First-principles data

rubidium nickel chloride (RbNiCl₃) [#194], -2.25% biaxial strain parallel to (0001), zero out-of-plane strain by PBE -> lowest optical phonon at the zone centre (negative if imaginary) 38.36 cm⁻¹
hexagonal Na3Sb [P63/mmc] by PBEsol -> elastic constant C33 48.07 GPa, elastic constant C44 8.62 GPa, Poisson's ratio (Hill average) 0.243, longitudinal speed of sound in a polycrystal 3.701 km/s, transverse speed of sound in a polycrystal 2.157 km/s, elastic Debye temperature 231.9 K
YSc4InN6 [P4mm] by PBEsol -> formation energy -1.64 eV/atom
HLiO₆Ta₂ [#146], at 10 GPa by PBE0@PBE -> theoretical band gap 5.87 eV
Al₂LaLuO₆ [#164] by MACE-MPA-0 (machine-learned potential) -> bulk modulus 151 GPa
Cu3Au-type CdPt₃ by PET-OMat-S (machine-learned potential) -> formation energy -0.18 eV/atom
CoCs₂F₁₀Fe₃ [#2] by PBE+U -> lattice constant a 6.632 Å, lattice constant b 7.365 Å, lattice constant c 7.478 Å
AlCo₂Ir [#123] by PBEsol -> bulk modulus 243 GPa
Hf3Ru3As2P [P-6], -1.5% biaxial strain in the (11-20) plane by PBEsol -> volume 15.2 Å³/atom
NbMo [Cmmm], at 8 GPa by PBE -> volume 16.2 Å³/atom
bismuth nickelate (BiNiO₃) [#161] by PBEsol -> lattice constant a 5.424 Å, lattice constant c 13.07 Å, density 9.442 g/cm³, mean distance to the nearest neighbour 2.021 Å
CdMgTe₄Zn₂ [#25], +3% uniaxial deformation along [010] by PBE+D3(BJ) -> theoretical smallest direct gap 1.250 eV
ordered Ge₀.₁₂₅Si₀.₈₇₅ [#146], applied [11̄00]–[0001] shear of +2.25% by PET-MAD-S 1.6 (machine-learned potential) -> energy relative to the unstrained cell 1.827 meV/atom, shear stress 1.398 GPa
Se₉Sn₄TeZr [#156] by PBE+rVV10L (remark: doubtful: it includes the strain energy of another functional's geometry) -> formation energy -0.51 eV/atom
osmium disulfide (OsS₂) [#205], constrained to the FeS₂ lattice by PBE -> shear modulus (Hill average) 174.9 GPa, Young's modulus (Hill average) 452.8 GPa, elastic constant C11 710.2 GPa, elastic constant C12 194.8 GPa, elastic constant C44 134.3 GPa, Poisson's ratio (Hill average) 0.294
O₄SiW [#65] by revTPSS -> theoretical band gap 0.00 eV
IrTaZnZr [#99] by PBEsol -> density of states within about 0.2 eV of the Fermi level 0.808 states/eV per atom, mean Fermi velocity 3.496 10⁵ m/s
O₄TiW [#65], -1.2% uniaxial deformation along [001] by PET-OMat-S (machine-learned potential) (remark: doubtful: it relaxed to a cell whose proportions differ from the given one's by over 8%) -> volume 11.5 Å³/atom
pyrite-type platinum diphosphide by PBE -> shear modulus (Hill average) 117.9 GPa, Young's modulus (Hill average) 289.4 GPa, elastic constant C11 396.2 GPa, elastic constant C12 66.82 GPa, elastic constant C44 94.05 GPa
In3GaAl2N6 [P3m1], -2% uniaxial strain along [0001] by PBEsol -> lattice constant a 3.350 Å, lattice constant c 16.01 Å, density 5.893 g/cm³, mean distance to the nearest neighbour 1.983 Å, shortest distance from Ga to its first shell of neighbours 1.936 Å, longest distance from Ga to its first shell of neighbours 2.011 Å
zinc-blende BP [F-43m], -3% uniaxial strain along [110] by PBE -> lowest optical phonon at the zone centre (negative if imaginary) 802.7 cm⁻¹
Al₃BiO₆ [#8] by HSE06@PBE -> theoretical smallest direct gap 2.713 eV
ZrPt3Si4 [Pm] by PBEsol -> volume 15.9 Å³/atom
chalcopyrite copper aluminum disulfide [#122] by GLLB-SC -> hole mass (harmonic mean over directions) 0.744 m_e; vs lab value: hole mass 1.1 m_e (single crystal, heavy holes, topmost valence band V1, from exciton translation mass 1.0-1.3, exciton reflectivity analysis)